Crystal, Case, Theory, Remark, Result
butanal adsorbed on α-cristobalite SiO2(101) with 2.4 OSiMe3 and 2.4 OH per nm², "molecular adsorption, coverage 0.61 nm⁻²", HSE06-D3//r2SCAN+rVV10, "not checked against measurements; distant slab atoms move, so it may depend on the cell's size; one of several forms of this termination; at best metastable, as a reacted form is lower in r2SCAN+rVV10", adsorption energy (negative if bound) -0.74 eV
"SiH3(NEt2) adsorbed on Si(100)-(2×1), with one Cl on each dimer atom", "molecular adsorption, coverage 0.85 nm⁻²", r2SCAN+rVV10, not checked against measurements, adsorption energy (negative if bound) -0.39 eV
"octafluorocyclobutane adsorbed on fluorinated monoclinic HfO2(001), with 7.6 bridging F per nm²", "molecular adsorption, coverage 0.95 nm⁻²", ωB97M-V//r2SCAN+rVV10, "not checked against measurements; one of several forms of this termination; the surface is metastable, as it has a lower form", adsorption energy (negative if bound) -0.62 eV
Si3H8 on hydroxylated α-Al2O3(0001) with 15.3 bridging OH per nm², "molecular adsorption, coverage 0.73 nm⁻²", rev-vdW-DF2//r2SCAN+rVV10, not checked against measurements, adsorption energy (negative if bound) -0.46 eV
"Hf(OMe)4 adsorbed on Mo(110), with half a layer of O in threefold hollows (2×1)", "coverage 0.89 per nm², intact", rev-vdW-DF2, "not checked against measurements; counts from the monomer, though the vapour can be largely dimers", adsorption energy (negative if bound) -2.35 eV
Co(iPr-amd)2 adsorbed on Al/Co-terminated CoAl(110), "iPr-amd: N,N'-diisopropylacetamidinate", rev-vdW-DF2, this method missed its lab check; the program warned about an electronic state, "adsorption energy (negative if bound) -2.75 eV; formation energy (against Co(s), CH4(g), NH3(g) and H2(g)) 12.51 eV"
cyclo-CH2CH2CH2CH2CH2 adsorbed on Ru(10-15), -, r2SCAN+rVV10//rev-vdW-DF2, the same calculation in rev-vdW-DF2 missed its lab check, adsorption energy (negative if bound) -1.04 eV; formation energy (against CH4(g) and H2(g)) 2.88 eV
H2S on GaN(10-10) with every top Ga capped by one NH2 and every top N capped by one H, "molecular adsorption, coverage 1.01 nm⁻²", HSE06-D3//r2SCAN+rVV10, not checked against measurements, adsorption energy (negative if bound) -0.45 eV
MeSH adsorbed on β-Si3N4(0001) with 6.0 F and 6.0 NH per nm², "molecular adsorption, coverage 0.67 nm⁻²", r2SCAN+rVV10, not checked against measurements, adsorption energy (negative if bound) -0.45 eV